Computed values

formula & space group & system & method & remark & result \\
\hline
Ag$_2$CdSnSeS$_3$ & Pm & - & HISS & doubtful: this method may have relaxed the cell to another structure than the given one & calculated band gap 0.7 eV \\
HfNb2Mn3 & P4/mmm & - & LDA & - & enthalpy of formation -0.2 eV atom⁻¹ \\
HfCoZn & Cmcm & uniaxially strained by +0.75% along [100] & SevenNet-l3i5 (machine-learned potential) & - & lowest zone-centre optic mode frequency (negative when imaginary) 89.04 cm-1 \\
TiAuZnAl & F-43m & - & SevenNet-l3i5 (machine-learned potential) & without LO-TO splitting & ω$_{max}$(Γ) 242 cm-1 \\